DFT results

With SCAN+rVV10, we obtain for a Sb dopant on a S site (Sb_S) (site 2 of 3) in enargite Cu3AsS4 (substitution level 1/16) a computed HOMO-LUMO gap of 0.000 eV.

Calculations on tetragonal Hg4ZnSe5 (I-4m2) with r²SCAN yield a computed HOMO-LUMO gap of 0.000 eV.